Crystal	System	Theory	Remark	EA [eV]
CaZnCl4	sheet, +1.5% biaxial strain in its plane	PBE+D4	-	4.0
CdBiSbTe4	sheet	DFT (PBEsol)	-	4.4
TiSnS₄	isolated sheet, fixed ZrSnS₄ cell	optB88-vdW	-	6.6
Sb2S3	sheet	DFT-LDA	-	5.3
antimony tritelluride	isolated sheet, biaxial strain ε∥ = +6%	PBEsol+D3(BJ)	-	5.2
GeSb₂Se₂Te₂	isolated sheet, biaxial strain ε∥ = -0.75%	DFT (PBEsol)	doubtful	5.1
HfTiS₂Se₂	isolated sheet, +1.6% uniaxial strain along the shortest lattice vector	DFT (PBE)	-	5.4
TlGaSSe	sheet	DFT (PBEsol)	doubtful	4.2
HfTiS₄	isolated sheet	HSE06 hybrid DFT	-	5.4
Ga2SeS	sheet	r2SCAN+D3(BJ)	doubtful	3.7
GeSSe	isolated sheet	PW91	doubtful	5.6
ZnSnCl₆	isolated sheet	r2SCAN meta-GGA	-	4.6
BiSbSe₃	isolated sheet	RPBE	doubtful	5.0
GaSbSeTe₂	isolated sheet	DFT (PBE)	-	4.3
SnGeS₄	isolated sheet	DFT (PBE)	-	5.6
Pt4Tl2Bi3Br3	sheet	RPBE	doubtful	3.5
TiSSe	sheet, +1.2% biaxial strain in its plane	BLYP	doubtful	5.0
MnBi2Te4	sheet	DFT (PBEsol)	-	4.2
germanium monoselenide	isolated sheet, biaxial strain ε∥ = +1.5%	HSE06 hybrid DFT	-	3.3
SnS	sheet	r2SCAN meta-GGA	doubtful: it relaxed to a cell whose proportions differ from the given one's by over 8%	3.1
Sn₃SSe₅	isolated sheet, biaxial strain ε∥ = +2%	r2SCAN meta-GGA	doubtful	5.3
ZrSSe	isolated sheet, biaxial strain ε∥ = -1.5%	WC	-	5.3
SnBrI	isolated sheet, fixed PbBrI cell	PBE+D3(BJ)	doubtful	3.9
CrBr3	sheet, +0.5% biaxial strain in its plane	WC	-	4.8
stannic oxide	isolated sheet	r2SCAN meta-GGA	-	5.4
MoTe2	sheet, +0.8% uniaxial strain in its plane, at right angles to a shortest lattice vector	HSE06@PBE	-	3.3
Zr₄SSe₇	isolated sheet	r2SCAN meta-GGA	-	5.1
AsSbSTe₂	isolated sheet, biaxial strain ε∥ = +3%	DFT (PBEsol)	doubtful	5.2
cadmium(II) iodide	isolated sheet	HSE06@PBE	-	3.5
InTe	sheet	r2SCAN meta-GGA	-	3.8
SnBi₂Te₄	isolated sheet	HSE03	-	4.4
SnZnTe2	sheet	DFT (PBE)	doubtful	4.6